DFT results

Q: What does SevenNet-0 (machine-learned potential) give for InGa3Sb2As2 (Amm2)?
A: The energy of formation is -0.20 eV/atom.